Computed values

Q: What does r²SCAN give for dissolved Fe in TaN (P-6m2) (rich limits set by the pure elements or spontaneous vacancies, ignoring other compounds) (remark: this method missed its lab check; may not be converged with the cell's size; this route is in doubt)?
A: The Ta-rich equilibrium activation enthalpy of diffusion via V_N, with its most stable site as the zero of energy is 8.57 eV and the equilibrium activation energy for diffusion by the N vacancy mechanism, relative to its most stable site (N-rich limit) is 16.53 eV.